Computed values

- IrAl3 (space group P63/mmc): r²SCAN-L energy of formation -0.69 eV per atom
- Bi4STeSe4 (space group Cm): PET-MAD-S 1.6+D3(BJ) (machine-learned potential) energy of formation -0.43 eV per atom
- La4NP2Bi (space group Cmcm, no. 63): DFT (PBEsol) energy of formation -1.37 eV per atom
- Hf3Se2 (space group I4/mmm, no. 139): rVV10 energy of formation -0.87 eV per atom